Computed values

free-standing (101)-oriented anatase TiO2 film (I41/amd, 6 cation layers thick), 2×1 cell, bare, doped with 1 N for O and 1 F for O per 39 Å² cell, dopants in the middle layers
functional: r2SCAN on r2SCAN+rVV10 geometries
remark: not checked against measurements
solution energy of nitrogen for host + HF + NH3 → N-doped host + H2O: 1.503 eV per N
absolute change in vacuum-level offset upon doping: 0.00 eV

Pt [Fm-3m], Sc on Pt's site at the 1/2⟨110⟩ 60° dislocation, Burgers vector 1/2⟨110⟩, line along ⟨110⟩, glide plane (111), one defect per 8.3 Å of line
functional: GGA-PBEsol
remark: the same calculation in r2SCAN missed its lab check in other metals
defect–dislocation binding energy, positive for attraction: 0.18 eV

aluminium arsenide, H(i)-V(As) associate, charge +2
functional: r2SCAN meta-GGA
remark: such values missed their lab check; one k-point can split like atoms by about 0.3 eV
As 3d binding-energy shift from the defect-free crystal in the initial-state approximation (average of 3 atoms 3.7 Å from the defect center): 0.47 eV
As 3d binding-energy shift from the defect-free crystal in the initial-state approximation (average of 5 atoms 4.1 Å from the defect center): 0.76 eV
As 3d binding-energy shift from the defect-free crystal in the initial-state approximation (average of 3 atoms 4.3 Å from the defect center): 0.82 eV

aluminium nitride, point defect W(Al), net spin 1 μB at charge +2 and 2 μB at charge +1
functional: HISS
remark: from an extrapolated curve; such barriers missed their lab check, and real ones can be far lower
classical hole capture barrier at charge +1 from the configuration coordinate diagram: 0.91 eV

interstitial chlorine just below the titanium (0001) surface, 1.9 Cl atoms/nm², most stable site up to 2.15 Å deep
functional: BEEF-vdW on rescaled rev-vdW-DF2 geometries
remark: the same calculation in rev-vdW-DF2 missed its lab check on pure metals; magnetic, but relaxed without spin
ΔE_abs(Cl) vs. HCl(g) − ½ H2(g) (< 0 exothermic): 0.67 eV
relative energy (on-surface chlorine taken as zero): 3.39 eV

otherwise Cl-covered Si(001)-2×1, band of the Si-Si stretch of SiH bonded to two Cl and Si (mixed with the motion of the slab's own bonds; symmetric Si-Cl stretch of Cl bonded to Si; one mode per cell) at the reacting site after the step SiHCl3(g) → SiHCl2* + Cl* (at the two atoms of one dimer (bare Si and bare Si)), 2.4 nm² cell
functional: r2SCAN+rVV10
remark: the product may have lower forms
mean bond distance of the stretching bonds: 2.364 Å
longitudinal Cartesian force constant between the bonded atoms: 8.1 eV/Å²

Ru diffusion in bulk Cu
functional: GGA-PBEsol
remark: the same calculation in r2SCAN missed its lab check
vacancy-mediated migration barrier of substitutional Ru on Cu sites, as an Ru–vacancy pair: 1.33 eV

interstitial hydrogen near the interface between amorphous La2O3 and the underlying amorphous SiO2, 1.6 Å into the amorphous La2O3 from interface 1, bonded to 1 La + 1 O at charge +1, bonded to 3 La at charge -1, Fermi level at the VBM of amorphous La2O3, against H2 molecules
functional: r2SCAN meta-GGA
remark: one site in one model; not converged with the cell's size; its depth differs with its charge; not checked against measurements
ΔEf, charge state -1: 2.93 eV

hydroxylated monoclinic ZrO2(001), with 7.5 bridging OH per nm², band of the O-H stretch of hydrogen-bonded OH bonded to two Zr (4 modes per cell), 1.1 nm² cell
functional: rev-vdW-DF2
remark: such values missed their lab check in r2SCAN+rVV10
intensity-weighted mean harmonic frequency: 3367 1/cm

monoclinic HfO2 [P21/c], Y on Hf's site next to interstitial H, net spin 1 μB at charge +1 and 0 μB at charge 0
functional: HISS
remark: the host also self-traps holes; such values missed their lab check
optical ionization energy (vertical) for hole detrapping from charge +1: 2.29 eV

4H-carborundum [P6_3mc, No. 186], point defect Re(Si), 4H polytype, charge 0, spin 1/2, on the hexagonal site of Si, about Cs symmetry, nucleus: Si with 4 C at 1.88 to 1.90 Å, 3.1 Å from the atom with the most spin, mean of 2 alike
functional: DD-PBE0 on HSE06 geometries
remark: a mean over unlike nuclei or directions
Voronoi spin population of the atom: 0.020 electrons

Si3N4 on the polar faces of Al0.25Ga0.75N, N atom (bonded to 2 Si at 1.72 to 1.77 Å and 1 Ga at 1.96 Å; 0.0 Å from the defect's centre; 1.3 Å into the amorphous Si3N4 from the interface at the metal face (0001) of Al0.25Ga0.75N) at an N dangling bond (backed by two Si and one Ga) (charge -1; 1.3 Å into the amorphous Si3N4 from the interface at the metal face (0001) of Al0.25Ga0.75N) in a stack
functional: HSE06 hybrid DFT
remark: one small model of the interface
net charge on N from ground-state IAO population analysis: -1.02 e

molybdenum [Im-3m, No. 229], decohesion at a (100) layer of iron atoms substituting for molybdenum, 2.52 Fe per nm² or 1 per 4 primitive cells of the plane, neutral cell, cut between atomic planes 1.58 Å apart
functional: PBEsol on rescaled r2SCAN geometries
remark: not checked against measurements; may be of another magnetic state; not fully relaxed
relaxed W_sep (total for the two surfaces): 6.69 J/m^2

clean RuAl(110), C atom (bonded to H and 2 C, and to Ru and Al of the surface) of intact adsorbed CoCp2, coverage 1.00 per nm²
functional: r2SCAN ΔSCF on r2SCAN+rVV10 geometries
remark: not checked against measurements; partly dissociated, with a bond stretched by over 18%; may be in another magnetic state; at best metastable, as a reacted form is lower
XPS chemical shift of C 1s vs. C bonded to 4 H in CH4(g) (adsorbate-free surface work function added): -2.02 eV
C 1s binding-energy shift excluding final-state relaxation, with the pre-adsorption surface work function added (reference: C bonded to 4 H in gas-phase CH4): 2.32 eV
final-state (FS) term of the C 1s CLS (ref. C bound to 4 H in CH4 gas, adsorbate-free surface WF added): -4.34 eV

polar orthorhombic (Pca21) HfO2 with La on 3.12% of the cation sites and H on 1.56% of the anion sites, stress-free, one quasi-random Hf31LaO63H cell, single domain, axis 1 the long one and 3 along the polarization as counted from fluorite
functional: r2SCAN+rVV10
remark: not checked against measurements
d33: -2.2 pm/V
d31: -2.7 pm/V
d32: -1.8 pm/V
d15: -2.6 pm/V
d24: 6.1 pm/V
effective d33,f of a film clamped by its substrate, along c: -3.64 pm/V

wurtzite GaN [P63mc], Sc on Ga's site next to a vacancy of N, in its lowest form at each charge
functional: r2SCAN meta-GGA
remark: the spin is unsure; not checked against measurements
relaxation volume in charge state -1 with the Fermi level at the valence band maximum: 3.3 Å3
relaxation volume (charge state -1, electron reservoir at the CBM): -2.5 Å3
biaxial strain coefficient of the formation energy ((001) plane, tensile strain positive) in charge state -1, Fermi energy at the valence-band maximum: -16 meV/%
strain derivative of the defect formation energy for uniaxial stress along [100] (tensile strain positive), charge state -1, EF at the VBM, minimum over defect orientations: -35 meV/%
upper limit over orientations of the formation energy vs. tensile strain slope, uniaxial stress along [100], charge -1, Fermi energy at the valence band edge: 10 meV/%